Calculated properties

Q: What does r2SCAN+rVV10 give for W3Mo2CrN6 in C2/m (under biaxial strain of -1.2% in the (001) plane)?
A: The density of states within about 0.4 eV of the Fermi level is 0.493 states/eV per atom, the spin polarisation near the Fermi level is 4.92 % and the largest spin moment on one atom is 0.358 μB.

Q: What does r²SCAN give for Ta3NbC4 in C2/m (under biaxial strain of +3% in the (001) plane)?
A: The computed band gap is 0.00 eV.

Task: estimate the GFN1-xTB (tight binding) result for Al4P3As in Amm2 (-3.6% biaxial strain parallel to (001), zero out-of-plane strain).
Answer: lowest optical phonon at the zone centre (negative if imaginary) 50.74 cm⁻¹

Q: What does PET-OMAD-S (machine-learned potential) give for beta1-PdZn?
A: The elastic constant C44 is 84.63 GPa, the Poisson's ratio (Hill average) is 0.330, the longitudinal speed of sound in a polycrystal is 4.710 km/s, the transverse speed of sound in a polycrystal is 2.371 km/s and the elastic Debye temperature is 330.8 K.

Task: estimate the PBE result for Li2MnV3O8 in R3m (-1.5% axial strain in the [0001] direction).
Answer: mean transverse strain 0.344 %

Task: estimate the MACE-MPA-0+D3(BJ) (machine-learned potential) result for CsBaClBr2 in P4/mmm.
Answer: volume 47.0 Å³/atom

Task: estimate the CHGNet 0.3.0 (machine-learned potential) result for Li2MnF5 in C2/c (+2% uniaxial strain along [010]) (remark: not the ground state).
Answer: energy relative to the unstrained cell 0.722 meV/atom and uniaxial stress, positive in tension 0.948 GPa

Task: estimate the B3LYP result for Ba2ZrTiO6 in Amm2.
Answer: computed smallest direct gap 4.926 eV

Task: estimate the PBEsol result for AgCuAl in P3m1 (-2.4% uniaxial strain along [0001]).
Answer: lattice constant a 2.832 Å, lattice constant c 6.255 Å, density 7.584 g/cm³, mean distance to the nearest neighbour 2.575 Å, shortest distance from Al to its first shell of neighbours 2.516 Å and longest distance from Al to its first shell of neighbours 2.832 Å

Q: What does r²SCAN give for SnWS5 in C2 (remark: doubtful: it includes the strain energy of another functional's geometry)?
A: The energy of formation is -0.31 eV/atom.

Task: estimate the PBE result for TiVO4 in I-4m2 (under biaxial strain of +1.5% in the (110) plane).
Answer: net moment 0.17 μB/atom

Task: estimate the PBEsol result for ilmenite cadmium metastannate.
Answer: volume 13.1 Å³/atom

Q: What does PBE give for Bi2RuCoO6 in P4/mmm?
A: The computed band gap is 0.00 eV.

Task: estimate the PBE result for monoclinic lithium metazirconate (under biaxial strain of +0.5% in the (001) plane) (remark: doubtful).
Answer: hole mass (harmonic mean over directions) 1.499 m_e

Task: estimate the r²SCAN result for anatase TiO2 in I41/amd (+3% biaxial strain in the (001) plane).
Answer: lowest optical phonon at the zone centre (negative if imaginary) 42.64 cm⁻¹

Task: estimate the PBE+U result for LaMnSbO6 in P-31c.
Answer: largest spin moment on one atom 3.100 μB

Task: estimate the PBEsol result for CsCl-type LiAg.
Answer: bulk modulus 50 GPa

Q: What does PBE+D3 give for K3TeF in Pm-3m (under biaxial strain of -1.2% in the (001) plane) (remark: doubtful)?
A: The volume is 28.4 Å³/atom.

Task: estimate the PBEsol result for IrAu2CdZn4 in R-3m.
Answer: density of states within about 0.2 eV of the Fermi level 0.225 states/eV per atom

Task: estimate the PBEsol result for SrCuSb in P63/mmc (+2% uniaxial strain along [0001]) (remark: doubtful).
Answer: density of states within about 0.2 eV of the Fermi level 0.115 states/eV per atom

Task: estimate the PBE result for Cu2GePSb in P4mm.
Answer: density 5.884 g/cm³, mean distance to the nearest neighbour 2.542 Å, lattice constant a 3.600 Å, lattice constant c 7.673 Å and mean distance from the Sb site to its 5 nearest neighbours 2.812 Å

Q: What does PBEsol give for Ti4AlC2Sn in P-6m2?
A: The density is 5.321 g/cm³, the mean distance to the nearest neighbour is 2.305 Å, the lattice constant a is 3.090 Å, the lattice constant c is 13.63 Å and the mean distance from the Sn site to its 12 nearest neighbours is 3.012 Å.

Q: What does rev-vdW-DF2 give for Ge4SSe2Te in Pm (+2% biaxial strain in the (001) plane, other dimensions held)?
A: The mean electron mass is 0.24 m_e.

Q: What does PBE+D3(BJ) give for LiCu2SbI6 in P4/m (remark: doubtful: the gap is so narrow that the bands may be crossed or inverted)?
A: The computed band gap is 0.02 eV.

Task: estimate the SevenNet-0 (machine-learned potential) result for Sn2GeSi in Pmm2 (remark: doubtful: it relaxed to a cell whose proportions differ from the given one's by over 8%).
Answer: volume 28.3 Å³/atom

Q: What does PBEsol give for Ga2Al2P3As in Pm (under biaxial strain of +3.6% in the (100) plane)?
A: The hole mass (harmonic mean over directions) is 0.217 m_e, the energy relative to the unstrained cell is 28.64 meV/atom and the mean in-plane stress, positive in tension is 5.841 GPa.

Q: What does LDA give for Co4NiSi10 in Immm?
A: The density of states within about 0.4 eV of the Fermi level is 0.291 states/eV per atom.

Task: estimate the rigid-ion Morse (force field) result for ZrSnO4 in Cmmm (-3% biaxial strain parallel to (010), zero out-of-plane strain).
Answer: lowest optical phonon at the zone centre (negative if imaginary) 91.28 cm⁻¹

Task: estimate the MACE-MPA-0 (machine-learned potential) result for InGa4P5 in I-4.
Answer: bulk modulus 78 GPa

Q: What does PET-OMAD-S (machine-learned potential) give for HfTiN2 in P4/mmm (+1% biaxial strain in the (001) plane)?
A: The lowest optical phonon at the zone centre (negative if imaginary) is 203.6 cm⁻¹.

Task: estimate the MACE-MPA-0 (machine-learned potential) result for cinnabar-phase cadmium telluride.
Answer: bulk modulus 42 GPa
Experiment gives CdTe (zincblende, F-43m) a bulk modulus of 42.4 GPa.

Q: What does PBE give for paraelectric hexagonal YMO?
A: The net moment is 0.80 μB/atom.
Experimentally, YMnO3 (hexagonal, P63cm) has a saturation moment per atom of 0.04 μB (in a saturating field, average per Mn over oxygen-deficient strained film on Al2O3 with coexisting ferromagnetic and antiferromagnetic regions, SQUID magnetometry).